Computed values

Task: estimate the hybrid DFT (HSE06) result for NaSr₃Ta₂O₉ (P3̄m1, no. 164).
Answer: V/N 13.7 Å³ per atom

Task: estimate the HSE06+D3 result for C2HgN2 (I-42d) (at 2 GPa).
Answer: volume change -11.82 %

Task: estimate the r2SCAN+rVV10 result for α-MnMoO4-type chromium vanadate (C2/m, no. 12).
Answer: net spin moment 0.50 μB/atom

Q: What does DFT (PBEsol) give for Ru7Ir (I4/mmm) (on the lattice of Fe7Ir)?
A: The average DOS within approximately ±0.2 eV of the Fermi level is 1.315 states/eV per atom.